Calculated properties

With PET-MAD-S 1.6+D3(BJ) (machine-learned potential), we obtain for Cu2InAlTe4 [I-4] a formation enthalpy of -0.36 eV/atom.

With DFT-LDA, we obtain for RbLi₂BiBr₅Cl [P1] (remark: doubtful: it includes the strain energy of another functional's geometry) a formation enthalpy of -1.55 eV/atom.

With HSE, we obtain for VMo2S4 [C2/m] (remark: not the ground state) a formation enthalpy of -1.01 eV/atom.

With PET-OMAD-S (machine-learned potential), we obtain for HgZn₂Sn₂Te₅ [Imm2] a formation enthalpy of -0.19 eV/atom.

Calculations on CsLiZnO₂ [I4̄m2] with WC yield a formation enthalpy of -1.54 eV/atom.

With rVV10, we obtain for CrIrS [Cmcm] a formation enthalpy of -0.34 eV/atom.

With HSE, we obtain for Zr3CuZn2 [P4/mmm] a formation enthalpy of -0.21 eV/atom.

With vdW-DF-cx, we obtain for Sr2PbSe3 [P-3m1] a formation enthalpy of -1.73 eV/atom.

With DFT-LDA, we obtain for ordered RbVBr₂.₅Cl₀.₅ [Amm2] (remark: not the ground state; doubtful: it includes the strain energy of another functional's geometry) a formation enthalpy of -1.53 eV/atom.

With GGA-PBEsol, we obtain for Ag₂GeS₂Te [Imm2] a formation enthalpy of -0.16 eV/atom.

With WC, we obtain for Ag2FeBr4 [Cmmm] (remark: doubtful: it includes the strain energy of another functional's geometry) a formation enthalpy of -0.40 eV/atom.

Calculations on ZrIr₂Pt [P4/mmm] with r²SCAN yield a formation enthalpy of -0.90 eV/atom.

Calculations on Sr₂RuInO₆ [Fm3̄m] with r²SCAN (remark: not the ground state) yield a formation enthalpy of -2.19 eV/atom.

With GGA-PBEsol, we obtain for Al₅Ge [Cmmm] a formation enthalpy of 0.04 eV/atom.

Calculations on ordered AlP₀.₄As₀.₆ [C2] with DFT-LDA (remark: doubtful: it includes the strain energy of another functional's geometry) yield a formation enthalpy of -0.52 eV/atom.

With DFT-LDA, we obtain for ordered Ba₀.₅Sr₁.₅Ag₂Se₃ [Cm] (remark: doubtful: it includes the strain energy of another functional's geometry) a formation enthalpy of -1.18 eV/atom.

Calculations on TaWMo [Amm2] with r²SCAN+SOC yield a formation enthalpy of -0.12 eV/atom.

With SCAN, we obtain for LaInSi₂ [P3̄m1] (remark: doubtful: it includes the strain energy of another functional's geometry) a formation enthalpy of -0.42 eV/atom.

Calculations on KTlTeSe₄ [Cm] with MACE-MPA-0 (machine-learned potential) yield a formation enthalpy of -0.42 eV/atom.

Calculations on MgCd2HgS4 [P3m1] with PET-MAD-S 1.6+D3(BJ) (machine-learned potential) yield a formation enthalpy of -0.92 eV/atom.

Calculations on Na₂SnCd₂Te₄ [C2/m] with HSE yield a formation enthalpy of -0.61 eV/atom.

With MACE-MPA-0 (machine-learned potential), we obtain for AgCdAsO₄ [I4̄] a formation enthalpy of -1.11 eV/atom.

With r²SCAN+D3(BJ)-ATM, we obtain for InAl₂P₃ [Cc] (remark: doubtful: it includes the strain energy of another functional's geometry) a formation enthalpy of -0.61 eV/atom.

With GGA-PBEsol, we obtain for CaAg₄Sb₂ [R3̄m] a formation enthalpy of -0.29 eV/atom.